Computed values

In3Ga3AlAs7 (R3m), on the lattice of In3Ga3AlSb7; SevenNet-l3i5 (machine-learned potential) (remark: without LO-TO splitting); highest zone-center phonon: 264 cm-1
Cu2HgSnTe4 (I-42m); PBEsol (remark: without LO-TO splitting); highest zone-center phonon: 184 cm-1
BeZn3Se4 (I-42m); PET-MAD-S 1.6 (machine-learned potential) (remark: without LO-TO splitting); highest zone-center phonon: 474 cm-1
KMgAsCl6 (P312); PBEsol (remark: without LO-TO splitting); highest zone-center phonon: 316 cm-1
CdPSeTe$_2$ (C2/m, no. 12); r2SCAN+D3(BJ) (remark: without LO-TO splitting); highest zone-center phonon: 435 cm-1
In2Al2AsBi3 (P3m1); r2SCAN (remark: without LO-TO splitting); highest zone-center phonon: 336 cm-1
V4NiPd (Cmmm); SevenNet-l3i5 (machine-learned potential) (remark: without LO-TO splitting); highest zone-center phonon: 257 cm-1
Ga$_4$GeBi$_2$Se (I$\bar{4}$2m, no. 121); SevenNet-0 (machine-learned potential) (remark: without LO-TO splitting); highest zone-center phonon: 209 cm-1